Computed values

LAK on r2SCAN geometries predicts that an O atom (neighbours Ga at 1.82 Å (which has 4 O), Ga at 1.90 Å (3 O), Ga at 1.95 Å (5 O); 3.29 Å from the defect) at an O vacancy holding one H (charge 0; as H on metal; the missing O was bonded to 2 Ga and 1 Zn; nearest metals Ga at 1.9 Å, Ga at 2.0 Å, Zn at 2.3 Å, Ga at 3.2 Å and Ga at 3.3 Å) in amorphous Ga-Zn-O with Ga:Zn = 5:1 (remark: a learned potential made the glass; it may ionize in a larger cell; this form is never the stable one in HSE06) has a s-orbital spin population in the atom's PAW sphere of 0.006 electrons and an α minus β p-electron population in the atom's PAW sphere of 0.045 electrons.

r2SCAN-D4//ωB97X-D3(BJ) gives H atom elimination from SnH(NH₂)₂ upon gas-phase electron capture to leave the Sn(NH₂)₂⁻ anion (remark: not checked against measurements) an E_th (thermochemical, 0 K) of 0.98 eV.